r2SCAN+rVV10 run on Sr2PI2 [C2/m] finished: average volume per atom = 35.6 A^3/atom